| formula | case | theory | remark | bond length d(F-W) [Å] | vertical offset Δz from the highest non-H atom of the pre-adsorption surface [Å] |
|---|---|---|---|---|---|
| bare m-HfO2(001) surface | F atom (bonded to W; one of 2 alike) of intact adsorbed WF6, surface coverage 0.95 nm⁻² | r2SCAN+rVV10 | the surface is metastable, as it has a lower form; at best metastable, as a reacted form is lower; a bond of the surface opens | 1.82 | 2.9 |